HSE06 + spin-orbit coupling run on tetragonal scheelite BiO4V, mobile electrons finished: thermopower at 600 K for a doping level of 1e+18 cm⁻³ = -752 μV/K, thermopower at 600 K for a doping level of 1e+19 cm⁻³ = -554 μV/K, thermopower at 600 K for a doping level of 1e+20 cm⁻³ = -356 μV/K, thermopower at 600 K for a doping level of 1e+21 cm⁻³ = -162 μV/K
r²SCAN + spin-orbit coupling run on AgBi2ClS3 (space group P21/m, no. 11), mobile electrons (remark: The undoped crystal's own electrons and holes change the coefficient by 10 μV/K or more up to 10¹⁹ per cm³ at 900 K, and the second set's often at heavier doping and lower temperature too. Those values hang on the gap, and on giving electrons and holes the same relaxation time. r2SCAN usually makes a gap too narrow. HSE06 gives these bands a gap of 1.16 eV) finished: thermopower at 600 K for a doping level of 1e+18 cm⁻³ = -524 μV/K, thermopower at 600 K for a doping level of 1e+19 cm⁻³ = -338 μV/K, thermopower at 600 K for a doping level of 1e+20 cm⁻³ = -172 μV/K, thermopower at 600 K for a doping level of 1e+21 cm⁻³ = -57 μV/K
HSE06 + spin-orbit coupling run on Ba3Y(BO3)3 (space group R-3), holes (remark: The holes are so heavy that they may hop rather than move in bands, which the calculation assumes) finished: thermopower at 600 K for a doping level of 1e+18 cm⁻³ = 796 μV/K, thermopower at 600 K for a doping level of 1e+19 cm⁻³ = 597 μV/K, thermopower at 600 K for a doping level of 1e+20 cm⁻³ = 398 μV/K, thermopower at 600 K for a doping level of 1e+21 cm⁻³ = 196 μV/K
HSE06 + spin-orbit coupling run on PdSiSe3 (space group C2/m), electrons finished: thermopower at 600 K for a doping level of 1e+18 cm⁻³ = -569 μV/K, thermopower at 600 K for a doping level of 1e+19 cm⁻³ = -372 μV/K, thermopower at 600 K for a doping level of 1e+20 cm⁻³ = -192 μV/K, thermopower at 600 K for a doping level of 1e+21 cm⁻³ = -77 μV/K